First-principles data

formula, system, theory, remark, initial-state O 1s binding-energy shift (relative to its element's mean in the defect-free film) [eV], initial-state O 1s binding-energy shift (relative to the same atom without the defect) [eV]
a-In–Ga–Zn–O with cation ratio In:Ga:Zn = 2:1:1, "O atom (bonded to 2 In and 2 Zn; 3.05 Å from the defect) at an O vacancy (charge 0; the missing O was bonded to 3 In and 1 Zn; nearest metals In at 1.8 Å, Zn at 2.1 Å, In at 2.3 Å, In at 2.3 Å and Ga at 3.3 Å)", r2SCAN, not checked against measurements; a learned potential made the glass; with the core hole its sign may differ, -0.34, 0.11